Computed values

Compound, Space group, System, Functional, Remark, Effective mass of electrons [m₀], expt.
H8As2ClF, F-43m, -, vdW-DF3-opt1, -, 0.37, -
monoclinic Cu2MgSnS2Se2, C2, -, r2SCAN, -, 0.11, -
monoclinic SbS2, C2/m, -1.5% equibiaxial strain in (001), rev-vdW-DF2, -, 0.41, -
CdF2, Pnma, "+3% biaxial strain in the (010) plane, other dimensions held", BLYP, -, 0.35, unstrained CdF2 (Fm-3m): electron mass 0.4 m_e
rhombohedral Li3TaS3Te, R3m, -, TASK, -, 1.98, -
rhombohedral ordered GaTe0.5S0.5, R3m, -, rev-vdW-DF2, -, 0.19, -
YHfNO2, I212121, -, PBEsol, -, 0.54, -
triclinic C6H4ClNO2, P-1, at 4.5 GPa, HSE06+D3, -, 1.03, -
orthorhombic Ba2ScBiSn2O9, Cmmm, -, r2SCAN, -, 0.59, -
ferroelectric thiourea (CH4N2S), -, -, PBEsol+D3, -, 2.25, -
triclinic C12H14Cl4N4O2Pt, P-1, at 1.5 GPa, r2SCAN+D3(BJ), doubtful, 3.19, -
monoclinic Lu2TaNbN4O2, Pm, -, PBEsol, -, 1.34, -
Li6PO5I, F-43m, +2% biaxial strain in the (001) plane, MS0, -, 0.53, -
tetragonal Sr2Ca2AsBiO, I4mm, -, r2SCAN, -, 0.23, -
rhombohedral Ba2MgN6C6O6, R-3, -, r2SCAN, -, 1.58, -
rhombohedral CS14, R-3m, at 1.5 GPa, LDA, -, 0.56, -
monoclinic BaSrBi4O12, C2/m, -1.6% equibiaxial strain in (001), PBEsol, -, 0.40, -
BiGaO3, P4mm, -, rev-vdW-DF2, -, 0.36, -
cubic K2TeBr6, Fm-3m, -, r2SCAN, -, 0.39, -
rhombohedral SbRhF6, R-3, -, r2SCAN, doubtful: it relaxed to a cell whose proportions differ from the given one's by over 8%, 0.91, -
orthorhombic RbKC2O2, Cmcm, "ε_[010] = -1.5%, uniaxial", PBEsol, -, 0.64, -
C4H3N3, Pc, "+4.5% uniaxial strain along [001], other dimensions held", LDA, -, 2.86, -
8H-silicon carbide, -, "ε_biax = -2.4% in the (11-20) plane, all other strains zero", PBEsol, -, 0.37, unstrained SiC (phase not stated): electron mass 0.6 m_e (mean value)
Li2MnGeSe4, I-42m, -, HSE06, doubtful, 0.59, -